CuNi2PtO5 in C2/m by r²SCAN+U (remark: the magnetic order is undecided) -> net spin moment 0.00 μB/atom
ScNbO3 in Cmc21 by r²SCAN -> net spin moment 0.00 μB/atom
Ga₂GeSi₂Te₃ in R3m by optB86b-vdW -> net spin moment 0.00 μB/atom
PbNiO3 in R3c by HSE -> net spin moment 0.00 μB/atom
V3WFe8Ga4 in Pm-3m by r²SCAN -> net spin moment 0.00 μB/atom
Fr₂Te in Pnma by r²SCAN+rVV10 -> net spin moment 0.00 μB/atom
Fe₃VO₇ in R3m by r²SCAN+U -> net spin moment 0.00 μB/atom
TaMnCo2 in Fm-3m by r²SCAN -> net spin moment 1.50 μB/atom